DFT results

alpha-magnesium sulfate, -2.25% [010] uniaxial strain, lateral dimensions fixed by LDA => calculated smallest direct gap 5.774 eV
ScBN2 [P-3m1], on the lattice of AlBN2 by optB86b-vdW (remark: doubtful) => density of states within about 0.2 eV of the Fermi level 0.513 states/eV per atom
WMoSe4, freestanding sheet by HSE06@PBE => electron affinity 3.35 eV
rhombohedral Nb3V2N5 [R-3m], at 6 gigapascals by PBEsol => lattice constant a 3.002 Å, lattice constant c 36.66 Å, density 7.848 g/cm³, mean distance to the nearest neighbour 2.100 Å, shortest distance from Nb to its first shell of neighbours 2.161 Å, longest distance from Nb to its first shell of neighbours 2.166 Å